Calculations on the tetragonal Mo3B2 (201)/cubic AlSb (110) interface with r2SCAN+rVV10 yield a shortest distance across the interface of 2.19 angstrom and an interface dipole potential of 0.287 eV. Calculations on Zr2Ta2GaB6 [P-6m2] with r2SCAN yield a net magnetic moment μ of 0.00 μB per atom. Calculations on Re1 W9 [#123] (partner: MgO(001)) with r2SCAN+rVV10 yield a W_adh with MgO(001) (DFT, r²SCAN+rVV10) of 2.87 J/m^2. Calculations on cubic Cu (100) deposited on tetragonal CaWO4 (001), lattice match 2 with r2SCAN+rVV10 with HSE06 band edges (remark: this method failed a lab check: a barrier's change between two metals on one substrate) yield a Schottky barrier to the conduction band of 0.832 eV and a Schottky barrier to the valence band of 4.75 eV. Calculations on Fd-3m YPt2(100) on Fm-3m Ni(100) with r2SCAN+rVV10 yield an interface separation energy of 3.63 J/m^2, a shortest distance across the interface of 2.48 angstrom and a contact potential of -0.625 eV. Calculations on the cubic Al (100)/HfO2 (100) (Pca21) interface, lattice match 2 with r2SCAN+rVV10 (remark: this method failed a lab check: work of separation) yield an interface separation energy of 1.11 J/m^2. With r2SCAN+rVV10, we obtain for P-3m1 MgI2(0001) on Pnma SrCaGe(001) an interface separation energy of 0.239 J/m^2, a shortest distance across the interface of 3.31 angstrom and an interface dipole potential of 0.101 eV. Calculations on Pt2Si on Si(111) with r2SCAN yield a γ_int of 0.501 J/m^2. With r2SCAN+rVV10 with HSE06 band edges, we obtain for Fm-3m RbF(100) on Pbam PbZrO3(100) a barrier height for holes going from RbF to PbZrO3 of -2.97 eV and a barrier height for electrons going from PbZrO3 to RbF of 1.23 eV. With r2SCAN+rVV10, we obtain for Fm-3m TiN(100) on I4/mcm CuAl2(101) an interface separation energy of 1.27 J/m^2, a shortest distance across the interface of 1.96 angstrom and a contact potential of -1.85 eV. With r2SCAN+rVV10 with HSE06 band edges, we obtain for monoclinic NbSb2 (001) deposited on orthorhombic AlGaN2 (100) [wurtzite (11-20)] (remark: this method failed a lab check: a barrier's change between two metals on one substrate) a Schottky barrier to the conduction band of 1.85 eV and a Schottky barrier to the valence band of 2.54 eV. Calculations on Gd deposited on Si (110) with r2SCAN yield a γ_int of -2.38 J/m^2. With r2SCAN+rVV10 with HSE06 band edges, we obtain for tetragonal V8N (100) deposited on cubic Ge (100) (remark: this method failed a lab check: a barrier's change between two metals on one substrate) a Schottky barrier to the conduction band of 0.612 eV and a Schottky barrier to the valence band of 0.0585 eV. Calculations on the cubic BaF2 (111)/cubic CeO2 (111) heterojunction with r2SCAN+rVV10 with HSE06 band edges yield a barrier height for holes going from BaF2 to CeO2 of -2.43 eV and a barrier height for electrons going from CeO2 to BaF2 of 2.93 eV. With r2SCAN+rVV10, we obtain for the cubic Al (100)/tetragonal SrHBr (001) interface (remark: this method failed a lab check: work of separation) an interface separation energy of 0.234 J/m^2. With r2SCAN, we obtain for O4 Rh1 V1 [#109] a theoretical density of 5.96 g/cm3, an energy relative to the most stable decomposition products of 24 meV/atom and a cohesive energy of 5.41 eV per atom. With r2SCAN+rVV10 with HSE06 band edges, we obtain for P-3m1 MgBe2N2(10-11) on I-42d AgAlTe2(101) a barrier height for holes going from MgBe2N2 to AgAlTe2 of -0.687 eV and a barrier height for electrons going from AgAlTe2 to MgBe2N2 of 2.78 eV. Calculations on orthorhombic TiB (001) deposited on cubic Si (100) with r2SCAN+rVV10 with HSE06 band edges (remark: this method failed a lab check: a barrier's change between two metals on one substrate) yield a Schottky barrier to the conduction band of 0.466 eV and a Schottky barrier to the valence band of 0.650 eV. With r2SCAN+rVV10 with HSE06 band edges, we obtain for the tetragonal BaHfN2 (001)/tetragonal Ba2SnO4 (001) heterojunction a barrier height for holes going from BaHfN2 to Ba2SnO4 of 2.25 eV and a barrier height for electrons going from Ba2SnO4 to BaHfN2 of -0.0278 eV. Calculations on Hf3Zr3TaOs2 [I4mm] with r2SCAN yield a rigidity modulus of 65 GPa and a modulus of elasticity in tension of 168 GPa. Calculations on the cubic TiC (100)/orthorhombic Cu3Ge (001) interface with r2SCAN+rVV10 yield an interface separation energy of 2.09 J/m^2, a shortest distance across the interface of 1.94 angstrom and a contact potential of 0.0163 eV. With r2SCAN+rVV10 with HSE06 band edges, we obtain for the tetragonal PbBrF (001)/cubic ZnTe (110) heterojunction a barrier height for holes going from PbBrF to ZnTe of -2.15 eV and a barrier height for electrons going from ZnTe to PbBrF of -0.922 eV. Calculations on the hexagonal CaTa4O11 (10-12)/orthorhombic LaYO3 (001) heterojunction with r2SCAN+rVV10 with HSE06 band edges yield a barrier height for holes going from CaTa4O11 to LaYO3 of -0.725 eV and a barrier height for electrons going from LaYO3 to CaTa4O11 of -2.13 eV. With r2SCAN+rVV10 with HSE06 band edges, we obtain for Fm-3m Ir(100) on Pm-3m BaZrO3(100) (remark: this method failed a lab check: a barrier's change between two metals on one substrate) a Schottky barrier to the conduction band of 1.27 eV and a Schottky barrier to the valence band of 3.41 eV.